compound, symmetry, case, method, remark, "Ga impurity formation energy in the W-rich limit, referenced to bulk Ga [eV]", "Ga impurity formation energy in the C-rich limit, referenced to bulk Ga [eV]"
WC, P-6m2, "Ga_{W}, chemical-potential range limited by precipitation of the pure elements or by vacancies forming spontaneously, without other compounds as competing phases", r²SCAN, not checked against measurements, 4.83, 4.37